At the r2SCAN meta-GGA level, wurtzite-stannite Ag₂ZnGeS₄ shows an E_f of -0.49 eV per atom. As measured, Ag2ZnGeS4 (phase not stated) has a formation enthalpy of -448.9 kJ/mol (298.15 K, from equilibrium with GeS, Ge and ZnS, extrapolated from about 500 K, EMF of galvanic cells).

According to DFT (PBEsol), the hexagonal Ba₃CrN₃(0001) surface (P6₃/m, hexagonal) (8.1 Å thick film) has a N(E) within ~0.2 eV of E_F of 0.432 states/eV per atom.

At the TM level, the rhombohedral KCaBr₃(0001) surface (R-3, rhombohedral) (14.3 Å thick film) shows a valence band maximum below the vacuum level of 7.50 eV.

At the optB86b-vdW level, the cubic MnAl(110) surface (Pm-3m, cubic) (10.3 Å thick film) shows a work function of 4.70 eV.